DFT results

We ran HSE06 hybrid DFT on C<sub>6</sub>H<sub>18</sub>Cr<sub>2</sub>N<sub>12</sub> (R-3) (-0.8% uniaxial strain along [1-100]) and found that its mean electron mass is 3.09 electron masses. When BaTi2O5 (Pnma) is calculated with r2SCAN meta-GGA, the mean electron mass is 2.09 electron masses. We ran GLLB-SC on C2H8IN (C2/m) and found that its mean electron mass is 0.83 electron masses. When Hg2 Pb3 S4 Se1 (I-4m2) (on the lattice of Cd3Hg2S4Se) is calculated with DFT (PBEsol) (remark: doubtful), the mean electron mass is 0.45 electron masses.